optB86b-vdW run on tetragonal plutonium diselenide (P4/nmm) finished: density of states within about 0.2 eV of the Fermi level = 1.985 states/eV per atom, spin polarisation near the Fermi level = 92.39 %, largest spin moment on one atom = 5.018 μB